DFT results

[DFT-PBEsol] TaPt2 (Immm) (remark: without LO-TO splitting): ω_max(Γ) = 173 cm⁻¹